First-principles data

r2SCAN+rVV10 gives a surface O atom (bonded to 2 Hf, and to B of the adsorbate; level with the adsorbate-free surface's top heavy atom) beside intact adsorbed BCl3 on bare monoclinic-phase HfO2 (001) substrate (surface coverage 0.95 nm⁻²) (remark: the surface is metastable, as it has a lower form; at best metastable, as a reacted form is lower; a bond of the surface opens) a shortest bond length O-Hf of 2.15 Å, a longest bond length O-Hf of 2.22 Å and a bond length O-B (to the adsorbate) of 1.38 Å.